DFT results

HSE06 predicts that the point defect Bi_Te in CdTe has a Bi–Cd nearest-neighbour bond length for charge +1 of 2.88 Å, a Bi displacement from the ideal lattice site, charge state +1 of 0.08 Å, a Bi–Cd nearest-neighbour bond length for charge 0 of 2.81 Å and a Bi displacement from the ideal lattice site, charge state 0 of 0.02 Å.
r²SCAN gives Bi on S's site in zinc-blende CdS (F-43m) (remark: this charge state isn't settled) a Bi–Cd nearest-neighbour bond length for charge +2 of 3.07 Å and a Bi displacement from the ideal lattice site, charge state +2 of 0.04 Å.